Computed values

When HgIBr (mercuric bromoiodide) [Cmc2_1, #36] (scheme: MBD-FI, parts: molecules) is calculated with PBE+MBD-FI, the equilibrium volume V0 calculated with PBE+MBD-FI is 39.14 A^3/atom and the E_latt (PBE+MBD-FI) is 62.1 kJ/mol.